Compound	Symmetry	Theory	Result
La2ScZnO	P4/mmm	DFT (r2SCAN)	Vzz at the La nucleus -4.10 ×10²¹ V/m²; La quadrupolar asymmetry parameter ηQ 0.31; La NQCC (absolute value) 20.4 MHz; highest ν_NQR(La) 4.34 MHz; Vzz at the Sc nucleus -9.77 ×10²¹ V/m²; Sc quadrupolar asymmetry parameter ηQ 0.00
MgZrPt₂Zn₂	P3̄m1, #164	DFT (r2SCAN)	Vzz at the Mg nucleus -0.72 ×10²¹ V/m²; Mg quadrupolar asymmetry parameter ηQ 0.00; Mg NQCC (absolute value) 3.45 MHz; highest ν_NQR(Mg) 1.04 MHz; Vzz at the Zr nucleus -4.04 ×10²¹ V/m²; Zr quadrupolar asymmetry parameter ηQ 0.00
CeCo₉Si₄	I4/mcm, #140	DFT (r2SCAN)	Vzz at the Si nucleus -1.92 ×10²¹ V/m²; Si quadrupolar asymmetry parameter ηQ 0.37
GdMoO₄	I4₁/amd, #141	r2SCAN+U	Vzz at the Gd nucleus 13.5 ×10²¹ V/m²; Gd quadrupolar asymmetry parameter ηQ 0.00; Gd NQCC (absolute value) 416 MHz; highest ν_NQR(Gd) 208 MHz; Vzz at the Mo nucleus 1.41 ×10²¹ V/m²; Mo quadrupolar asymmetry parameter ηQ 0.03
CeAgAs₂	P4/nmm, #129	DFT (r2SCAN)	Vzz at the Ag nucleus -0.56 ×10²¹ V/m²; Ag quadrupolar asymmetry parameter ηQ 0.18
CsLa(CO3)2	C2/c	DFT (r2SCAN)	Vzz at the Cs nucleus 3.06 ×10²¹ V/m²; Cs quadrupolar asymmetry parameter ηQ 0.99; Cs NQCC (absolute value) 0.253 MHz; highest ν_NQR(Cs) 0.049 MHz; Vzz at the La nucleus -9.42 ×10²¹ V/m²; La quadrupolar asymmetry parameter ηQ 0.72
RbK₄At₅	Immm, #71	r2SCAN+rVV10	Vzz at the Rb nucleus 0.72 ×10²¹ V/m²; Rb quadrupolar asymmetry parameter ηQ 0.95; Rb NQCC (absolute value) 2.33 MHz; highest ν_NQR(Rb) 1.33 MHz
Ba₂Pt₆BAs	R3̄m, #166	DFT (r2SCAN)	Vzz at the Ba nucleus -6.22 ×10²¹ V/m²; Ba quadrupolar asymmetry parameter ηQ 0.00; Ba NQCC (absolute value) 35.5 MHz; highest ν_NQR(Ba) 17.7 MHz; Vzz at the B nucleus 0.59 ×10²¹ V/m²; B quadrupolar asymmetry parameter ηQ 0.01
LaMn₃Si₂	C2/m, #12	DFT (r2SCAN)	Vzz at the La nucleus -1.38 ×10²¹ V/m²; La quadrupolar asymmetry parameter ηQ 0.45; La NQCC (absolute value) 6.87 MHz; highest ν_NQR(La) 1.44 MHz
Zr₂V₄Ga₃N₃	C2/c, #15	DFT (r2SCAN)	Vzz at the Zr nucleus -0.68 ×10²¹ V/m²; Zr quadrupolar asymmetry parameter ηQ 0.30; Zr NQCC (absolute value) 2.90 MHz; highest ν_NQR(Zr) 0.854 MHz
TcHICl₆	P1, #1	r2SCAN+rVV10	Vzz at the Tc nucleus 6.18 ×10²¹ V/m²; Tc quadrupolar asymmetry parameter ηQ 0.06; Tc NQCC (absolute value) 19.3 MHz; highest ν_NQR(Tc) 3.21 MHz; Vzz at the H nucleus 1.04 ×10²¹ V/m²; H quadrupolar asymmetry parameter ηQ 0.16
LiCl·2H₂O	P2₁/c, #14	r2SCAN+rVV10	Vzz at the Li nucleus -0.106 ×10²¹ V/m²; Li quadrupolar asymmetry parameter ηQ 0.55; Li NQCC (absolute value) 0.103 MHz; highest ν_NQR(Li) 0.054 MHz; Vzz at the Cl nucleus 1.48 ×10²¹ V/m²; Cl quadrupolar asymmetry parameter ηQ 0.24
Sc3ZnC2	P63/mmc	DFT (r2SCAN)	Vzz at the Zn nucleus 2.06 ×10²¹ V/m²; Zn quadrupolar asymmetry parameter ηQ 0.00; Zn NQCC (absolute value) 6.07 MHz; highest ν_NQR(Zn) 1.82 MHz; Vzz at the C nucleus 1.03 ×10²¹ V/m²; C quadrupolar asymmetry parameter ηQ 0.00
CuSc₂InS₄	Cmcm, #63	DFT (r2SCAN)	Vzz at the Cu nucleus -2.11 ×10²¹ V/m²; Cu quadrupolar asymmetry parameter ηQ 0.90; Cu NQCC (absolute value) 11.2 MHz; highest ν_NQR(Cu) 6.33 MHz; Vzz at the Sc nucleus 0.62 ×10²¹ V/m²; Sc quadrupolar asymmetry parameter ηQ 0.67
Ni₁₄ZnSn	P4/mmm, #123	DFT (r2SCAN)	Vzz at the Zn nucleus -0.64 ×10²¹ V/m²; Zn quadrupolar asymmetry parameter ηQ 0.00; Zn NQCC (absolute value) 1.88 MHz; highest ν_NQR(Zn) 0.563 MHz; Vzz at the Sn nucleus 2.70 ×10²¹ V/m²; Sn quadrupolar asymmetry parameter ηQ 0.00
TaNi₄Zn₃	P4/mmm, #123	DFT (r2SCAN)	Vzz at the Ta nucleus -4.68 ×10²¹ V/m²; Ta quadrupolar asymmetry parameter ηQ 0.00; Ta NQCC (absolute value) 358 MHz; highest ν_NQR(Ta) 76.8 MHz
UFeSi	Pnma, #62	DFT (r2SCAN)	Vzz at the Fe nucleus 1.60 ×10²¹ V/m²; Fe quadrupolar asymmetry parameter ηQ 0.94; Vzz at the Si nucleus 1.38 ×10²¹ V/m²; Si quadrupolar asymmetry parameter ηQ 0.21
ScMgGaSn	Pmmm, #47	DFT (r2SCAN)	Vzz at the Sn nucleus 13.9 ×10²¹ V/m²; Sn quadrupolar asymmetry parameter ηQ 0.95
TlInBr₃	P2₁/c, #14	r2SCAN+rVV10	Vzz at the Tl nucleus -7.24 ×10²¹ V/m²; Tl quadrupolar asymmetry parameter ηQ 0.96; Vzz at the In nucleus -12.5 ×10²¹ V/m²; In quadrupolar asymmetry parameter ηQ 0.30; In NQCC (absolute value) 233 MHz; highest ν_NQR(In) 38.5 MHz
C₁₇H₁₈O₃S	P1̄, #2	r2SCAN+rVV10	Vzz at the S nucleus -19.0 ×10²¹ V/m²; S quadrupolar asymmetry parameter ηQ 0.28; S NQCC (absolute value) 31.8 MHz; highest ν_NQR(S) 16.1 MHz
TiNiBi	Pmma, #51	r2SCAN+rVV10	Vzz at the Ti nucleus 2.44 ×10²¹ V/m²; Ti quadrupolar asymmetry parameter ηQ 0.80; Ti NQCC (absolute value) 14.6 MHz; highest ν_NQR(Ti) 2.90 MHz; Vzz at the Ni nucleus 7.32 ×10²¹ V/m²; Ni quadrupolar asymmetry parameter ηQ 0.39
Ca₂Rh₅AgSi₂	P4/mbm, #127	DFT (r2SCAN)	Vzz at the Ca nucleus 2.67 ×10²¹ V/m²; Ca quadrupolar asymmetry parameter ηQ 0.85; Ca NQCC (absolute value) 2.64 MHz; highest ν_NQR(Ca) 0.522 MHz; Vzz at the Ag nucleus -1.10 ×10²¹ V/m²; Ag quadrupolar asymmetry parameter ηQ 0.00
Ca₃MnBr₂Cl₆	C2/m, #12	r2SCAN+U+rVV10	Vzz at the Mn nucleus -1.88 ×10²¹ V/m²; Mn quadrupolar asymmetry parameter ηQ 0.61; Mn NQCC (absolute value) 15.0 MHz; highest ν_NQR(Mn) 4.22 MHz; Vzz at the Br nucleus 9.10 ×10²¹ V/m²; Br quadrupolar asymmetry parameter ηQ 0.96
Cr₂MnGeN	Pmm2, #25	DFT (r2SCAN)	Vzz at the Mn nucleus -9.44 ×10²¹ V/m²; Mn quadrupolar asymmetry parameter ηQ 0.16; Mn NQCC (absolute value) 75.3 MHz; highest ν_NQR(Mn) 22.5 MHz; Vzz at the Ge nucleus -1.04 ×10²¹ V/m²; Ge quadrupolar asymmetry parameter ηQ 0.43
RhAu₅Zn₈	I4̄, #82	DFT (r2SCAN)	Vzz at the Rh nucleus 0.71 ×10²¹ V/m²; Rh quadrupolar asymmetry parameter ηQ 0.00
C₁₆H₁₂MnN₂O₄	P1̄, #2	r2SCAN+rVV10	Vzz at the N nucleus -7.89 ×10²¹ V/m²; N quadrupolar asymmetry parameter ηQ 0.26; N NQCC (absolute value) 3.90 MHz; highest ν_NQR(N) 3.18 MHz; Vzz at the Mn nucleus 1.55 ×10²¹ V/m²; Mn quadrupolar asymmetry parameter ηQ 0.82
Ag₂GaAl	R3m, #160	DFT (r2SCAN)	Vzz at the Ga nucleus -4.01 ×10²¹ V/m²; Ga quadrupolar asymmetry parameter ηQ 0.06; Ga NQCC (absolute value) 16.6 MHz; highest ν_NQR(Ga) 8.30 MHz; Vzz at the Al nucleus -1.10 ×10²¹ V/m²; Al quadrupolar asymmetry parameter ηQ 0.04
BaZnSn₂F₈	P1̄, #2	r2SCAN+rVV10	Vzz at the Ba nucleus 7.77 ×10²¹ V/m²; Ba quadrupolar asymmetry parameter ηQ 0.81; Ba NQCC (absolute value) 44.4 MHz; highest ν_NQR(Ba) 24.5 MHz; Vzz at the Zn nucleus 11.3 ×10²¹ V/m²; Zn quadrupolar asymmetry parameter ηQ 0.33
Ag₂PbSnBr₆	R3̄, #148	r2SCAN+rVV10	Vzz at the Br nucleus 13.5 ×10²¹ V/m²; Br quadrupolar asymmetry parameter ηQ 0.28; Br NQCC (absolute value) 101 MHz; highest ν_NQR(Br) 51.2 MHz
La₆Mg₂₃C	Fm3̄m, #225	DFT (r2SCAN)	Vzz at the La nucleus -3.55 ×10²¹ V/m²; La quadrupolar asymmetry parameter ηQ 0.00; La NQCC (absolute value) 17.7 MHz; highest ν_NQR(La) 3.79 MHz; Vzz at the C nucleus 0.00 ×10²¹ V/m²
Ti₂Zn₂Al₇	C2/m, #12	DFT (r2SCAN)	Vzz at the Ti nucleus 2.04 ×10²¹ V/m²; Ti quadrupolar asymmetry parameter ηQ 0.74; Ti NQCC (absolute value) 12.2 MHz; highest ν_NQR(Ti) 2.46 MHz; Vzz at the Zn nucleus 5.63 ×10²¹ V/m²; Zn quadrupolar asymmetry parameter ηQ 0.90
Zr3Cu4Si2	P-62m	DFT (r2SCAN)	Vzz at the Zr nucleus -3.71 ×10²¹ V/m²; Zr quadrupolar asymmetry parameter ηQ 0.12; Zr NQCC (absolute value) 15.8 MHz; highest ν_NQR(Zr) 4.72 MHz; Vzz at the Si nucleus -1.89 ×10²¹ V/m²; Si quadrupolar asymmetry parameter ηQ 0.00